{"formula": "substrate-free HfO2 film 8 cation layers thick, cut parallel to the (001) plane of the monoclinic P21/c crystal", "case": "surface loading of 2 H2O for every 26 Å² of each face", "xc": "r2SCAN+rVV10", "remark": "not checked against measurements", "surface stress fxx (x along the 5.09 Å cell edge, tensile > 0) [N/m]": 0.20, "transverse surface stress (90° to the 5.09 Å cell axis, tensile > 0) [N/m]": 1.47, "magnitude of the shear component of the surface stress along the 5.09 Å axis [N/m]": 0.61}